DFT results

Compound	Symmetry	Case	Theory	Remark	Result
monoclinic RbC2O2	C2/m, #12	with the lattice vectors of CsC2O2	HSE06+BSE	-	lowest direct exciton binding energy 3.416 eV; E_opt (first bright exciton) 3.219 eV
ZrRhCoAl	F-43m	-	r2SCAN	not the ground state	min. optical phonon freq. at Γ (imag. as negative) 182.8 1/cm
orthorhombic MgNiO2	Pmmm, #47	-	TASK	-	electron effective mass m* 1.26 mₑ
rhombohedral lanthanum zinc titanate (La2ZnTiO6)	R-3, #148	-	r2SCAN+D3(BJ)-ATM	-	min. optical phonon freq. at Γ (imag. as negative) -29.53 1/cm; orientationally averaged electronic relative permittivity εr,∞ 5.181; long-wavelength refractive index n∞ averaged over polarisation directions 2.276; optical anisotropy Δn (ne − no) -0.076